{"formula": "CH3C(C)C(CH)CH2* → CH3C(C)C(C)CH2* + H* on Ru(10-15)", "xc": "RPBE//rev-vdW-DF2", "activation energy from the adsorbed reactant [eV]": 0.01}
{"formula": "reaction MoCpN(CO)* → MoCp(CO)* + N* on Mo(110)", "xc": "RPBE//rev-vdW-DF2", "remark": "the top lies below the separated reactants or products", "activation energy from the adsorbed reactant [eV]": 0.80}